crystal; symmetry; system; functional; remark; result
intermetallic VFePt₂; P4/mmm, #123; -; r2SCAN; doubtful; volume per atom 14.1 Å³ per atom
barium hafnium vanadium oxide BaHfV₂O₈; P-3m1, #164; -; LDA; doubtful; hole effective mass (harmonic mean over directions) 2.026 m₀
intermetallic Ta₂W₂Mo; I4mm, #107; uniaxial [100] strain of +3%; r2SCAN+SOC; -; density of states within about 0.2 eV of the Fermi energy 0.497 states/eV per atom
antifluorite Na₂O; -; -; PBEsol; -; "lowest zone-centre optic mode frequency (negative when imaginary) 238.3 1/cm; direction-averaged lattice contribution to the thermal conductivity at room temperature 8.027 W m⁻¹ K⁻¹; average κL at room temperature (isotopically pure) 8.028 W m⁻¹ K⁻¹"
Sn5PbC4Ge2; P1; -; PET-MAD-S 1.6 (machine-learned potential); -; volume per atom 20.0 Å³ per atom
calcium mercury oxide CaHgO₂; P6₃/mmc, #194; -; HSE06; -; B0 72 GPa
intermetallic AuAl; P2₁3, #198; -; PBEsol; -; lowest zone-centre optic mode frequency (negative when imaginary) 45.06 1/cm
chalcopyrite MgSiP₂; -; [001] axis strained by -2.25%, remaining dimensions unchanged; WC; -; "E_strained − E_unstrained 2.531 meV per atom; longitudinal stress in uniaxial tension (+) or compression (−) -1.726 GPa"
intermetallic TiNbAl₆; P4/mmm, #123; -; r2SCAN+rVV10; -; calculated band gap 0.00 eV
calcium iridium ruthenium germanide CaIrRuGe₂; I-4m2, #119; fixed CaCoRuGe₂ cell; r2SCAN; without LO-TO splitting; maximum zone-center phonon frequency (no LO-TO splitting) 292 1/cm
Pb3SiCl2; C2/m; -; r2SCAN; -; volume per atom 30.3 Å³ per atom
Na3EuBi2S6; C2/m; -; HSE06; -; largest on-site spin moment 6.127 Bohr magnetons